Simulation summary

At the detailed balance with unit sticking on RPBE//rev-vdW-DF2 level, CF2CCHC(CF2)OH adsorbed on Al/Cu-terminated θ-CuAl2(101) (remark: the same calculation in rev-vdW-DF2 missed its lab check on binding energies) shows a log10(k_d/s⁻¹) for desorption at 200 °C of 10.2, a log10(k_d/s⁻¹) for desorption at 300 °C of 11.8 and a log10(k_d/s⁻¹) for desorption at 400 °C of 12.8.